DFT results

With LAK + Landauer transport, we obtain for an asymmetric Σ75 (3 4̄ 0)/(2 1̄1 10) coincidence site lattice boundary of 52.2° misorientation in CsCl-type NiAl with Al substituted for Ni (most favorable arrangement found at an antisite density of 3.25 nm⁻²) (remark: the same calculation in r2SCAN missed its lab check on pure metals' clean boundaries; may not be converged) a specific resistance of 0.820 fΩ m², a mean electron reflection probability (incident from the (3 -4 0) grain) of 45.5 %, a mean electron reflection probability (incident from the (2 -11 10) grain) of 46.1 % and a Landauer conductance per area of 0.5582 ×10¹⁵ S/m².
Calculations on the face-centred cubic Ir(111) / F / face-centred cubic Ir(111) stack with F at 3.5 × 10¹⁴ cm⁻² (layers listed bottom to top, parallel close-packed rows, the two electrodes aligned) with PBEsol + Landauer transport (remark: the same calculation in r2SCAN missed its lab check on sharp joins of pure metals; an idealized interface) yield a specific resistance of 0.461 fΩ m², a mean electron reflection probability of 46.6 % and a Landauer conductance per area of 1.011 ×10¹⁵ S/m².
With PBEsol + Landauer transport, we obtain for the W-terminated WC-type WC(0001) / fcc Cu(111) junction (listed from the bottom up, matched at 3:4 surface cells, strained by up to 0.1%, each crystal's close-packed rows turned from the last one's by 30°) (remark: the same calculation in r2SCAN missed its lab check on sharp joins of pure metals; an idealized interface) a specific resistance of 12.8 fΩ m², a mean electron reflection probability (incident from the lower WC) of 73.0 %, a mean electron reflection probability (incident from the upper Cu) of 94.1 % and a Landauer conductance per area of 0.06540 ×10¹⁵ S/m².
With LAK + Landauer transport, we obtain for the Σ3 (445̄)/(2̄2̄7)[11̄0] asymmetric tilt grain boundary in CsCl-type IrAl (remark: the same calculation in r2SCAN missed its lab check on pure metals' clean boundaries; may not be converged) a specific resistance of 12.9 fΩ m², a mean electron reflection probability (incident from the (44-5) grain) of 78.4 %, a mean electron reflection probability (incident from the (-2-27) grain) of 78.5 % and a Landauer conductance per area of 0.06096 ×10¹⁵ S/m².
Calculations on the Σ7 (41-50)[0001] symmetric tilt grain boundary in hcp Ru with LAK + Landauer transport (remark: the same calculation in r2SCAN missed its lab check) yield a specific resistance of 0.783 fΩ m², a mean electron reflection probability of 53.1 % and a Landauer conductance per area of 0.6785 ×10¹⁵ S/m².
With LAK + Landauer transport, we obtain for the Σ9 (110) twist grain boundary in fcc Rh (remark: the same calculation in r2SCAN missed its lab check) a specific resistance of 0.403 fΩ m², a mean electron reflection probability of 48.5 % and a Landauer conductance per area of 1.206 ×10¹⁵ S/m².
Calculations on the (111)[11̄0] symmetric tilt GB in C11b-structure MoSi₂ with PBEsol + Landauer transport (remark: the same calculation in r2SCAN missed its lab check on pure metals' clean boundaries; sensitive to the cell, as the crystal has few channels) yield a specific resistance of 13.7 fΩ m², a mean electron reflection probability of 64.5 % and a Landauer conductance per area of 0.04724 ×10¹⁵ S/m².
With PBEsol + Landauer transport, we obtain for the bcc Mo(110) / 3 atomic planes of N-terminated rock-salt TiN(111) / bcc W(110) junction (listed bottom to top, 10:9:10 surface-cell match, strain ≤ 1.1%, close-packed rows parallel) (remark: the same calculation in r2SCAN missed its lab check on sharp joins of pure metals; an idealized interface) a specific resistance of 2.42 fΩ m², a mean electron reflection probability (incident from the lower Mo) of 75.2 %, a mean electron reflection probability (incident from the upper W) of 67.3 % and a Landauer conductance per area of 0.2944 ×10¹⁵ S/m².
With r2SCAN + Landauer transport, we obtain for Al substituting for Cu at the asymmetric 37° grain boundary (-4 -3 5)/(-1 0 1) in θ-CuAl2 (most favorable arrangement found at an antisite density of 1.73 nm⁻²) (remark: this method missed its lab check on pure metals' clean boundaries) a specific resistance of 0.588 fΩ m², a mean electron reflection probability (incident from the (-4 -3 5) grain) of 36.4 %, a mean electron reflection probability (incident from the (-1 0 1) grain) of 36.7 % and a Landauer conductance per area of 0.6215 ×10¹⁵ S/m².
Calculations on the (122) twin interface in MnP-type NiSi with r2SCAN + Landauer transport (remark: this method missed its lab check on pure metals' clean boundaries) yield a specific resistance of 1.53 fΩ m², a mean electron reflection probability of 47.4 % and a Landauer conductance per area of 0.3086 ×10¹⁵ S/m².
With r2SCAN + Landauer transport, we obtain for the Σ3(774)/(558)[11̄0] asymmetric tilt GB in bcc Mo (remark: this method missed its lab check; may not be converged) a specific resistance of 0.846 fΩ m², a mean electron reflection probability of 50.4 % and a Landauer conductance per area of 0.5960 ×10¹⁵ S/m².
Calculations on the fcc Cu(111) / 3 H atoms per nm² / fcc Cu(111) junction (listed from the bottom up, close-packed rows parallel, the two leads aligned) with LAK + Landauer transport (remark: the same calculation in r2SCAN missed its lab check on sharp joins of pure metals; an idealized interface) yield a specific resistance of 0.0808 fΩ m², a mean electron reflection probability of 8.27 % and a Landauer conductance per area of 1.023 ×10¹⁵ S/m².
Calculations on the Σ9 (114)[1-10] symmetric tilt grain boundary in rock-salt TaC with LAK + Landauer transport (remark: the same calculation in r2SCAN missed its lab check on pure metals' clean boundaries) yield a specific resistance of 1.69 fΩ m², a mean electron reflection probability of 63.7 % and a Landauer conductance per area of 0.3776 ×10¹⁵ S/m².
Calculations on the fcc Cu(111) / 11 atomic planes of Ta-terminated WC-type TaN(0001) / fcc Cu(111) junction (bottom-to-top order, 4:3:4 commensurate interface supercell (surface cells per layer), max. strain 0.4%, layer-to-layer twist of close-packed rows 30°, then 30°, top and bottom electrodes aligned) with r2SCAN + Landauer transport (remark: this method missed its lab check on sharp joins of pure metals; an idealized interface; tunneling, so only an order of magnitude) yield a specific resistance of 2110 fΩ m², a mean electron reflection probability of 100 % and a Landauer conductance per area of 0.0004732 ×10¹⁵ S/m².
Calculations on fcc-Cu(111)/rs-TiN(001)/fcc-Cu(111) with a 4-atomic-layer TiN film (lowest layer named first, shared in-plane supercell holding 5:3:5 surface cells, peak strain 2.3%, angle between close-packed rows across the lower interface 14°, across the upper 14°, metal on the two sides in twinned orientations) with LAK + Landauer transport (remark: the same calculation in r2SCAN missed its lab check on sharp joins of pure metals; an idealized interface) yield a specific resistance of 2.31 fΩ m², a mean electron reflection probability of 72.1 % and a Landauer conductance per area of 0.3119 ×10¹⁵ S/m².
With PBEsol + Landauer transport, we obtain for the bcc Mo(110) / 1 atomic plane of bcc Ta(110) / bcc Mo(110) junction (bottom → top, ε_max = 3.1%, close-packed rows ∥) (remark: the same calculation in r2SCAN missed its lab check on sharp joins of pure metals; an idealized interface) a specific resistance of 0.393 fΩ m², a mean electron reflection probability of 31.5 % and a Landauer conductance per area of 0.8011 ×10¹⁵ S/m².